gaseous [LaF3]2 was studied in PBE0-D3(BJ), where its shortest center-to-ligand La-F distance equals 2.095 Å, its maximum centre–ligand La–F bond distance equals 2.353 Å, its intrinsic atomic orbital (IAO) charge of the central La atom equals 1.55 e, its net atomic charge of the central lanthanum atom by Bader partitioning equals 2.32 e and its through-space distance between the two central atoms equals 3.839 Å.
gaseous LaF3⁺ (doublet, cation of: lanthanum trifluoride) was studied in ωB97X-D3(BJ), where its smallest lanthanum–fluorine internuclear separation (central atom to ligand) equals 2.055 Å, its longest center-to-ligand La–F distance equals 2.272 Å, its minimum bond angle θ(F–La–F) equals 51 deg and its maximum F–La–F valence angle equals 113 deg.